Calculated properties

| Compound | Space group | System | Theory | Remark | Result |
|---|---|---|---|---|---|
| 4H-SiC | P63mc | interstitial C next to interstitial C, 4H polytype, charge 0, Cs symmetry, atom: the other of the defect's two C, with 2 C and 2 Si as neighbours | r2SCAN | - | single-atom (Einstein) wavenumber (stiffest axis, with all other atoms held) 1201 cm-1; single-atom (Einstein) wavenumber (middle axis, with all other atoms held) 1104 cm-1; single-atom (Einstein) wavenumber (softest axis, with all other atoms held) 491 cm-1 |
| diamond-cubic germanium | Fd-3m | N on a lattice site (N<sub>Ge</sub>), at the measured lattice, charge -1, C3v symmetry, atom: the defect's N, with 3 Ge as neighbours | r2SCAN | may depend on the cell's size and k-points | single-atom (Einstein) wavenumber (stiffest axis, with all other atoms held) 539 cm-1; single-atom (Einstein) wavenumber (middle axis, with all other atoms held) 538 cm-1; single-atom (Einstein) wavenumber (softest axis, with all other atoms held) 179 cm-1 |
| h-BN | P63/mmc | B on N's site next to interstitial H, at the measured lattice, charge +1, Cs symmetry, atom: the defect's B, with 1 H and 3 B as neighbours | r2SCAN | - | single-atom (Einstein) wavenumber (stiffest axis, with all other atoms held) 1026 cm-1; single-atom (Einstein) wavenumber (middle axis, with all other atoms held) 918 cm-1; single-atom (Einstein) wavenumber (softest axis, with all other atoms held) 419 cm-1 |
| alpha-quartz silica | - | C incorporated on the O sublattice adjacent to C incorporated on the O sublattice (C<sub>O</sub>–C<sub>O</sub>), charge -1, C1 symmetry, atom: the other of the defect's two C, with 1 C and 2 Si as neighbours | r2SCAN | - | single-atom (Einstein) wavenumber (stiffest axis, with all other atoms held) 960 cm-1; single-atom (Einstein) wavenumber (middle axis, with all other atoms held) 860 cm-1; single-atom (Einstein) wavenumber (softest axis, with all other atoms held) 412 cm-1 |
| disilicon dinitride oxide (Si<sub>2</sub>N<sub>2</sub>O) | Cmc2<sub>1</sub> | C incorporated on the N sublattice (C<sub>N</sub>), charge +1, C1 symmetry, atom: the defect's C, with 3 Si as neighbours | HSE06 at r2SCAN's lattice | - | single-atom (Einstein) wavenumber (stiffest axis, with all other atoms held) 833 cm-1 |
| baddeleyite (zirconium dioxide) | - | C incorporated on the O sublattice adjacent to Si incorporated on the Zr sublattice (C<sub>O</sub>–Si<sub>Zr</sub>), charge +2, at a 3-fold site of O, C1 symmetry, atom: the defect's C, with 2 O, 1 Si and 1 Zr as neighbours | r2SCAN | - | single-atom (Einstein) wavenumber (stiffest axis, with all other atoms held) 903 cm-1; single-atom (Einstein) wavenumber (middle axis, with all other atoms held) 715 cm-1; single-atom (Einstein) wavenumber (softest axis, with all other atoms held) 604 cm-1 |
| beta-Si3N4 | P63/m | Mg on Si's site next to Ti on Si's site, charge -2, C1 symmetry, atom: the defect's Mg, with 4 N as neighbours | r2SCAN | - | single-atom (Einstein) wavenumber (stiffest axis, with all other atoms held) 485 cm-1; single-atom (Einstein) wavenumber (middle axis, with all other atoms held) 446 cm-1; single-atom (Einstein) wavenumber (softest axis, with all other atoms held) 419 cm-1 |
| c-silicon | - | F interstitial (F<sub>i</sub>), charge -1, Td symmetry, atom: the defect's F, with 10 Si as neighbours | r2SCAN | may depend on the cell's size and k-points | single-atom (Einstein) wavenumber (stiffest axis, with all other atoms held) 184 cm-1; single-atom (Einstein) wavenumber (middle axis, with all other atoms held) 182 cm-1; single-atom (Einstein) wavenumber (softest axis, with all other atoms held) 172 cm-1 |
| alpha-aluminum oxide | R-3c | C incorporated on the O sublattice adjacent to the H interstitial (C<sub>O</sub>–H<sub>i</sub>), charge -1, C1 symmetry, atom: the defect's H, with 1 C and 1 Al as neighbours | r2SCAN | - | single-atom (Einstein) wavenumber (stiffest axis, with all other atoms held) 3101 cm-1; single-atom (Einstein) wavenumber (middle axis, with all other atoms held) 1142 cm-1; single-atom (Einstein) wavenumber (softest axis, with all other atoms held) 827 cm-1 |
| monoclinic hafnia | P2<sub>1</sub>/c | Sn incorporated on the Hf sublattice adjacent to the H interstitial (Sn<sub>Hf</sub>–H<sub>i</sub>), charge -1, C1 symmetry, atom: the defect's H, with 3 Hf and 4 O as neighbours | r2SCAN | - | single-atom (Einstein) wavenumber (stiffest axis, with all other atoms held) 1434 cm-1; single-atom (Einstein) wavenumber (middle axis, with all other atoms held) 1347 cm-1; single-atom (Einstein) wavenumber (softest axis, with all other atoms held) 883 cm-1 |
| ZB gallium arsenide | - | B incorporated on the Ga sublattice (B<sub>Ga</sub>), charge 0, Td symmetry, atom: the defect's B, with 4 As as neighbours | r2SCAN | - | single-atom (Einstein) wavenumber (stiffest axis, with all other atoms held) 477 cm-1; single-atom (Einstein) wavenumber (middle axis, with all other atoms held) 477 cm-1; single-atom (Einstein) wavenumber (softest axis, with all other atoms held) 476 cm-1 |
| w-aluminum nitride | - | B incorporated on the Al sublattice adjacent to O incorporated on the N sublattice (B<sub>Al</sub>–O<sub>N</sub>), charge +1, Cs symmetry, atom: the defect's B, with 3 N as neighbours | r2SCAN | - | single-atom (Einstein) wavenumber (stiffest axis, with all other atoms held) 812 cm-1; single-atom (Einstein) wavenumber (middle axis, with all other atoms held) 808 cm-1; single-atom (Einstein) wavenumber (softest axis, with all other atoms held) 651 cm-1 |
| hexagonal gallium nitride | - | B incorporated on the Ga sublattice adjacent to F incorporated on the N sublattice (B<sub>Ga</sub>–F<sub>N</sub>), charge 0, C3v symmetry, atom: the defect's F, with 1 B, 3 N and 3 Ga as neighbours | r2SCAN | - | single-atom (Einstein) wavenumber (stiffest axis, with all other atoms held) 580 cm-1; single-atom (Einstein) wavenumber (middle axis, with all other atoms held) 263 cm-1; single-atom (Einstein) wavenumber (softest axis, with all other atoms held) 259 cm-1 |
| zinc-blende aluminum arsenide | F-43m | Be incorporated on the Al sublattice (Be<sub>Al</sub>), charge -1, Td symmetry, atom: the defect's Be, with 4 As as neighbours | r2SCAN | - | single-atom (Einstein) wavenumber (stiffest axis, with all other atoms held) 435 cm-1; single-atom (Einstein) wavenumber (middle axis, with all other atoms held) 434 cm-1; single-atom (Einstein) wavenumber (softest axis, with all other atoms held) 434 cm-1 |
| IGZO (InGaZnO<sub>4</sub>) | P2/m | Al incorporated on the Ga sublattice (Al<sub>Ga</sub>), Ga and Zn ordered in rows, charge 0, Cs symmetry, atom: the defect's Al, with 5 O as neighbours | r2SCAN | - | single-atom (Einstein) wavenumber (stiffest axis, with all other atoms held) 507 cm-1; single-atom (Einstein) wavenumber (middle axis, with all other atoms held) 495 cm-1; single-atom (Einstein) wavenumber (softest axis, with all other atoms held) 351 cm-1 |
| ordered Hf<sub>0.5</sub>Zr<sub>0.5</sub>O<sub>2</sub> | Pc | F incorporated on the O sublattice adjacent to the H interstitial (F<sub>O</sub>–H<sub>i</sub>), polar orthorhombic phase, Hf and Zr in alternate (001) planes, charge 0, at a 3-fold site of O, C1 symmetry, atom: the defect's H, with 1 Hf, 1 F, 1 Zr and 4 O as neighbours | r2SCAN | - | single-atom (Einstein) wavenumber (stiffest axis, with all other atoms held) 1547 cm-1; single-atom (Einstein) wavenumber (middle axis, with all other atoms held) 1192 cm-1; single-atom (Einstein) wavenumber (softest axis, with all other atoms held) 1018 cm-1 |
| monoclinic gallium(III) oxide | - | Li incorporated on the Ga sublattice adjacent to N incorporated on the O sublattice (Li<sub>Ga</sub>–N<sub>O</sub>), charge 0, at a 6-fold site of Ga and a 3-fold site of O, C1 symmetry, atom: the defect's Li, with 5 O as neighbours | r2SCAN | - | single-atom (Einstein) wavenumber (stiffest axis, with all other atoms held) 473 cm-1; single-atom (Einstein) wavenumber (middle axis, with all other atoms held) 410 cm-1; single-atom (Einstein) wavenumber (softest axis, with all other atoms held) 343 cm-1 |
| rhombohedral LaAlO3 | R-3c | Si on Al's site next to Sr on La's site, charge 0, C1 symmetry, atom: the defect's Si, with 6 O as neighbours | HSE06 at r2SCAN's lattice | - | single-atom (Einstein) wavenumber (stiffest axis, with all other atoms held) 495 cm-1 |
| zinc-blende Si<sub>0.5</sub>Ge<sub>0.5</sub> | - | P incorporated on the Ge sublattice adjacent to the H interstitial (P<sub>Ge</sub>–H<sub>i</sub>), an ordered alloy, charge 0, C3v symmetry, atom: the defect's H, with 1 Si as neighbours | r2SCAN | - | single-atom (Einstein) wavenumber (stiffest axis, with all other atoms held) 1831 cm-1; single-atom (Einstein) wavenumber (middle axis, with all other atoms held) 817 cm-1; single-atom (Einstein) wavenumber (softest axis, with all other atoms held) 811 cm-1 |
| HfSiO4 | I41/amd | F on O's site next to a vacancy of Si, charge -3, Cs symmetry, atom: the defect's F, with 2 Hf and 1 O as neighbours | r2SCAN | - | single-atom (Einstein) wavenumber (stiffest axis, with all other atoms held) 494 cm-1; single-atom (Einstein) wavenumber (middle axis, with all other atoms held) 347 cm-1; single-atom (Einstein) wavenumber (softest axis, with all other atoms held) 188 cm-1 |
| diamond (carbon) | - | N on a lattice site (N<sub>C</sub>), charge 0, C3v symmetry, atom: the defect's N, with 3 C as neighbours | HSE06 at r2SCAN's lattice | - | single-atom (Einstein) wavenumber (stiffest axis, with all other atoms held) 974 cm-1 |